| compound | method | intrinsic activation energy of the surface step, from the adsorbed reactant [eV] |
|---|---|---|
| CH<sub>3</sub>C(C)CC(CH<sub>3</sub>)CHO* → CH<sub>3</sub>C(C)CC(CH<sub>3</sub>)CO* + H* on Ru(10-11) | RPBE//rev-vdW-DF2 | 0.16 |